According to HSE06+D3, Al2Te2ClBr (space group Cm) has a calculated band gap of 3.07 eV.
According to DFT-HSE06, Li2ClBr (space group P-4m2) has a calculated band gap of 6.42 eV.